Within DFT (r2SCAN), Ba₃Sn₅ [#63] is found to have a net magnetization of 0.00 μ_B/atom.